Calculated properties

According to RPBE, Si diffusion along the Σ13 (510)[001] symmetric tilt grain boundary in fcc Al (remark: the same calculation in r2SCAN missed its lab check) has a segregation energy from its most stable site in bulk Al (negative if bound) of -0.33 eV.